With a mean-field microkinetic model on r²SCAN+rVV10//rev-vdW-DF2 (worse than guessing on published processes), we obtain for thermal ALD of W on W(110) from WH2Cp2, then H2 (doses: 10 Pa for 2 s then 100 Pa for 10 s, with 5 s purges) (remark: this model missed its lab check; the precursor already loosens a ligand as it lands; the model has no sink for the precursor's carbon, so any that stays limits growth; no growth of W, with solid C favoured; that may be false, as this functional puts deposition too far uphill) a net GPC (W, 100 °C) of 0.00 atoms/nm² and a net GPC (W, 200 °C) of 0.00 atoms/nm².